crystal; system; method; remark; adsorption energy ΔE_ads of the unreacted species (more negative = more strongly bound) [eV]; relative energy of the separated products (separated reactants = 0) [eV]; reaction energy from separated reactants to adsorbed products [eV]; energy required to desorb the volatile reaction product [eV]
(111) face of silicon with all top-layer atoms singly terminated by CH3; etch step (*Si)3Si(CH3) + HF(g) → (*Si)3SiF + CH4(g) (HF replacing CH3), periodic slab with a lateral area of 1.15 nm²; r2SCAN+rVV10; not checked against measurements; -0.16; -1.43; -1.54; 0.11